First-principles data

According to collision-limit rate theory on r2SCAN-D4//ωB97X-D3(BJ), the gas-phase ligand exchange Al(CH3CH(CH3)O)(CH3)2 + Zn(C2H5)2 → Al(C2H5)(CH3)2 + Zn(CH3CH(CH3)O)(C2H5) (remark: not checked against measurements; no saddle was found, and the real rate may be far lower) has a log10 of an upper bound on the rate constant in cm³ molecule⁻¹ s⁻¹ (100 °C, high-pressure limit) of -19.8, a log10 of an upper bound on the rate constant in cm³ molecule⁻¹ s⁻¹ (200 °C, high-pressure limit) of -17.6, a log10 of an upper bound on the rate constant in cm³ molecule⁻¹ s⁻¹ (300 °C, high-pressure limit) of -16.1 and a log10 of an upper bound on the rate constant in cm³ molecule⁻¹ s⁻¹ (400 °C, high-pressure limit) of -15.0. At the r2SCAN-D4//ωB97X-D3(BJ) level, the gas-phase dissociative electron attachment e⁻ + CH2=NH → H2CN + H⁻ (parent molecule: methanimine) (remark: not checked against measurements) shows a thermochemical threshold energy at 0 K of 2.82 eV. At the PBEsol + dilute-defect thermodynamics level, an Al antisite on the Ni site in Ni5Al3 (Cmmm) (site of multiplicity 2 and symmetry mmm, with the a axis shorter than b) (remark: not checked against measurements) shows an effective (Arrhenius) formation energy at 300 °C (stoichiometric crystal) of 0.44 eV, an effective (Arrhenius) formation energy at 300 °C (0.2 at.% excess Al) of 0.00 eV and an effective (Arrhenius) formation energy at 300 °C (0.2 at.% excess Ni) of 0.88 eV. At the r2SCAN+rVV10 level, HCl adsorbate on a bare silicon (100) substrate, p(2×2) buckled-dimer surface (coverage 0.85 per nm², reacted: split into Cl (on Si) and H (on Si), 1 Cl-H bond opened) (remark: this method missed its lab check; other products may be lower) shows a reactive adsorption energy from the gas (negative if exothermic) of -2.93 eV. According to RPBE-D3//r2SCAN+rVV10, atomic Cl adsorbed on 4H-SiC(0001), with one OH on each top Si atom (coverage 1.02 per nm²) (remark: not checked against measurements; a self-trapped state could be lower; the gap nearly closes, so it's sensitive to the cell and method; an idealized termination) has an adsorption energy (negative if bound) of -0.33 eV and an adsorption energy (against half a free Cl2 molecule) of 0.96 eV. At the DFT (r2SCAN) level, an In atom (bonded to 5 O; 3.19 Å from the defect) at interstitial H (charge -1; as H on metal; nearest metals Ga at 1.6 Å, Ga at 2.1 Å, Ga at 3.1 Å, In at 3.2 Å and In at 3.2 Å) in amorphous oxide with a metal composition of In:Ga:Zn = 3:1:1 (remark: such values missed their lab check, which had only other elements; a learned potential made the glass; usually not the lowest form at this charge) shows a quadrupole coupling C_Q of ¹¹⁵In of 311 MHz and a field-gradient asymmetry η of 0.19. According to ωB97M-V//ωB97X-D3(BJ), gaseous Ga(vinyl)2 (name: divinylgallium) has a root-mean-square radius of the orbital emptied by vertical ionization of 1.8 Å. According to r2SCAN+rVV10//rev-vdW-DF2, the reaction Ti(N(CH3)2)2Cl* → Ti(N(CH3)2)Cl* + N(CH3)2* on Si-terminated C49-TiSi2(021) (axes a < c < b) (remark: the same calculation in rev-vdW-DF2 missed its lab check) has an activation barrier from the adsorbed reactant of 0.10 eV. At the hybrid DFT (HSE06) level, an interstitial Zn atom in FeSi-type ruthenium monosilicide (P2_13) (with the pure elements as reservoirs) (remark: an unsure finite-size correction; a lower state may be missing; not checked against measurements) shows a formation energy with Fermi level in mid gap of 4.88 eV, a most stable charge with Fermi level in mid gap of 1 e, a formation energy with Fermi level at valence band top (charge +2) of 4.13 eV, a formation energy with Fermi level at valence band top (charge +1) of 4.50 eV and a formation energy with Fermi level at valence band top (charge 0) of 4.95 eV. According to ωB97X-D3(BJ), gaseous Mo(PhEt)(CO)3⁺ (doublet, cation of: tricarbonyl(ethylbenzene)molybdenum) has a zero-point energy of 5.055 eV. At the HSE06 on r2SCAN+rVV10 geometries level, wurtzite GaN doped with 33.3% Sc on the cation sites ((0001) film at -3% biaxial strain, one quasi-random Ga32Sc16N48 cell, uniform polarization reversal through the layered hexagonal structure) (remark: not checked against measurements) shows a switching barrier of 507.7 meV per formula unit. At the r2SCAN+rVV10 level, the etch step CH2F2(g) → CH2F (on 1 O and 1 Sr) + F (on 2 Sr) (CH2F2 breaking its C-F bond) on clean SrO-terminated (001) surface of tetragonal SrTiO3 (1.21 nm² cell) shows a Bader charge of the reacting Sr atom at the transition state of 1.63 e, a Bader charge of the reacting O atom at the transition state of -1.23 e, a Bader charge of the reacting C atom at the transition state of 0.87 e and a Bader charge of the reacting F atom at the transition state of -0.64 e. At the DFT (PBEsol) level, the band of the Si-O stretch of OH bonded to Si (mixed with the motion of the slab's own bonds; one mode per cell) at the reacting site before the step O-HfCl3* + H2O → O-HfCl2(OH)* + HCl (earlier: HfCl4 binds at O-H and loses Cl as HCl) on hydroxylated α-cristobalite SiO2(101) (single silanols, 4.9 OH/nm²) (1.6 nm² cell) (remark: such values missed their lab check in r2SCAN+rVV10) shows a harmonic wavenumber of 908 cm-1. According to rev-vdW-DF2, MoOCl4 adsorbed on Si-terminated t-MoSi2(112) (remark: this method missed its lab check on binding energies; the surface itself rearranges) has a harmonic free energy of adsorption at 10 Pa (200 °C) of -1.57 eV, a harmonic free energy of adsorption at 10 Pa (300 °C) of -1.31 eV and a harmonic free energy of adsorption at 10 Pa (400 °C) of -1.04 eV. At the B2GP-PLYP-D3(BJ)//ωB97X-D3(BJ) level, the gas-phase electron-impact dissociative ionization SnH3F + e⁻ → F⁺ + SnH3 + 2e⁻ (remark: not checked against measurements) shows a thermochemical threshold energy at 0 K of 22.37 eV. According to rev-vdW-DF2, B* on Ta(110) (1.6 B atoms/nm², most stable site) (remark: this method missed its lab check on pure metals) has an adsorption energy (B taken from gaseous BH3 minus 3/2 H2, negative if exothermic) of -1.07 eV. At the transition-state theory with Eckart tunneling on PBE0-D3(BJ)//ωB97X-D3(BJ) level, the gas-phase reaction Hf(N(CH3)2)4 + cyclo[NHSiH2NHSiH2] → Hf(NHSiH2NHSiH2N(CH3)2)(N(CH3)2)3 (second reactant: a molecular model of a silazane ring of two Si; surface modeled: silicon nitride) (remark: not checked against measurements; a structure keeps a stray imaginary mode; overstated, as the saddle lies below the reactants) shows a log10 of the rate constant in cm³ molecule⁻¹ s⁻¹ (100 °C, high-pressure limit) of -9.6, a log10 of the rate constant in cm³ molecule⁻¹ s⁻¹ (200 °C, high-pressure limit) of -9.8, a log10 of the rate constant in cm³ molecule⁻¹ s⁻¹ (300 °C, high-pressure limit) of -10.7 and a log10 of the rate constant in cm³ molecule⁻¹ s⁻¹ (400 °C, high-pressure limit) of -11.5. At the ωB97M-V with measured sublimation enthalpies level, the reaction Rh(CH2CHCHCH2)Cp(g) + 1/2 CH3CH(CH3)OH(g) → Rh(s) + CpH(g) + 1/2 CH3C(CH2)OH(g) + CH2CHCHCH2(g) (remark: this method missed its lab check) shows a reaction enthalpy at 298 K of 0.07 eV. According to HSE06 on r2SCAN geometries, an O atom (bonded to 2 In, 1 Ga and 1 Zn; to 1 In, 1 Ga and 1 Zn without the defect; 2.81 Å from the defect) at interstitial H (charge -1; as H on metal; nearest metals In at 1.8 Å, In at 2.8 Å, Zn at 3.1 Å, Ga at 3.1 Å and Zn at 3.3 Å) in a-InGaZnO4 model prepared by cooling at 270 K/ps (remark: such values missed their lab check; a learned potential made the glass; usually not the lowest form at this charge) has a quadrupole coupling C_Q of ¹⁷O of 2.49 MHz. According to B2GP-PLYP-D3(BJ)//ωB97X-D3(BJ), the gas-phase electron-impact dissociative ionization IrS + e⁻ → S⁺ + Ir + 2e⁻ (remark: not checked against measurements; includes a large, rough spin-orbit shift) has a thermochemical threshold energy at 0 K of 14.60 eV. According to ωB97M-V//PBE0-D3(BJ), gaseous NiHCl (remark: the program warned about an electronic state) has an energy of the broken-symmetry singlet relative to the triplet of 49.5 kJ/mol. According to r2SCAN-D4/SMD//B3LYP-D4, the wet-etch step in which HF in water breaks the Ge-O bond of the GeO2 cluster model Ge(OH)3-OGeH3 (3 further explicit waters, etchant at 1 mol/L, associative path) (remark: this method missed its lab check) has a Gibbs energy barrier at 25 °C (largest rise from the reactants or any minimum reached first) of 33.1 kJ/mol and a log10 of the Eyring rate per bond in s⁻¹ (25 °C, 1 mol/L of etchant) of 7.0. At the scalar-relativistic PBE0 level, a single gas-phase pair of neutral Be and N atoms (lowest electronic state found, relative to the separate atoms) (remark: not checked against measurements) shows an interaction energy (1.2 Å apart) of -0.105 eV and an interaction energy (1.3 Å apart) of -0.947 eV. At the LAK on r2SCAN geometries level, Si3Ge (P-4m2) doped with boron to 1.9×10²⁰ cm⁻³ (1.56% of the germanium sites) (ordered alloy, periodic array of neutral dopants, at the undoped r2SCAN lattice, no spin-orbit coupling) (remark: the same calculation in HSE06 missed its lab check) shows an optical effective mass along c (undoped host with as many holes in rigid bands) of 0.326 m_e and an optical effective mass perpendicular to c (undoped host with as many holes in rigid bands) of 0.330 m_e. According to optB88-vdW on rev-vdW-DF2 geometries, an ordered monolayer of the amine C12H27N (R-NH2 → RNH2*, R = dodecyl) on bare TiN(100) (3.2 molecules per nm², 2 per cell) (remark: not checked against measurements; noisy by about 0.05 eV) has a work function of the uncoated surface of 3.19 eV. At the ωB97X-D3(BJ) level, gaseous LuH2⁺ (singlet, cation of: lutetium dihydride) shows a zero-point energy of 0.252 eV. According to transition-state theory on r2SCAN+rVV10 (no better than guessing on published processes), the initial uptake of MoCl5 after the inhibitor butanal (100 Pa; a layer with a one-molecule gap in each cell wherever it stays) on bare Mo(110) versus amorphous HfO2 with 6.7 OH per nm² (precursor at 10 Pa) (remark: this method missed its lab check on sticking probabilities; first steps on ideal surfaces, not a film's selectivity; one patch of a glass that a learned potential made; this approach missed its lab check on selectivity; uptake on HfO2 is rough; uptake on Mo(110) is rough) has a log10 of the uptake rate on Mo(110) over that on HfO2 (250 °C) of 0.0 and a log10 of the uptake rate on Mo(110) over that on HfO2 (400 °C) of 0.0. At the HSE06 ΔSCF on r2SCAN geometries level, an O atom (neighbours Ga at 1.84 Å (which has 4 O), Zn at 1.91 Å (4 O), In at 2.12 Å (5 O)) in amorphous oxide with a metal composition of In:Ga:Zn = 1:1:2 (defect-free, quenched sample 3) (remark: not checked against measurements; a learned potential made the glass) shows a core-level O 1s binding-energy shift (relative to its element's mean in the defect-free film) of -0.67 eV. At the DFT (r2SCAN) level, substitutional Si on the Y site in cubic yttrium oxide (Ia-3) (charge -1, C1 symmetry) shows a mean distance from Si to 3 O neighbours (for the defect's Si) of 1.701 Å and a net spin moment of 0 μB. At the TASK on r2SCAN geometries level, Ga-substituted ZnO (P63mc, Zn-site dopant fraction 6.25%, dopant concentration 2.6×10²¹ cm⁻³) (periodic array of neutral dopants, at the undoped r2SCAN lattice, no spin-orbit coupling) (remark: not checked against measurements) shows a shift of the valence band edge on doping (aligned at the host's cores) of -0.033 eV, a spectral weight kept by the valence band edge of 81 %, a share of the valence band edge on Ga of 0.1 %, a shift of the conduction band edge on doping (aligned at the host's cores) of -0.306 eV, a spectral weight kept by the conduction band edge of 97 % and a share of the conduction band edge on Ga of 6.6 %. According to transition-state theory on rev-vdW-DF2//r2SCAN+rVV10 (no better than guessing on published processes), the initial uptake of WF6 with no inhibitor on Cu2O(100) with 5.6 bridging OH per nm² (a model of copper's native oxide) versus amorphous SiO2 with 4.1 OH per nm² (precursor at 10 Pa) (remark: this method missed its lab check on sticking probabilities; first steps on ideal surfaces, not a film's selectivity; one patch of a glass that a learned potential made; the slab has a lower form; this approach missed its lab check on selectivity) has a log10 of the uptake rate on oxidised Cu over that on SiO2 (250 °C) of 1.8, a log10 of the uptake rate on oxidised Cu over that on SiO2 (400 °C) of 1.7 and a log10 of the uptake rate on oxidised Cu over that on SiO2 (550 °C) of 1.6. At the r2SCAN on r2SCAN+rVV10 geometries level, a surface Ru atom (bonded to 9 Ru, and to O of the adsorbate; 1.2 Å below the adsorbate-free surface's top heavy atom) beside intact adsorbed acetic acid on (2×2)-O_hcp/Ru(0001) at θ_O = 0.25 (coverage 0.99 per nm²) shows a Bader charge of Ru (ground state) of 0.18 e and a Bader charge of Ru (with the core hole, counting its charge) of -0.12 e.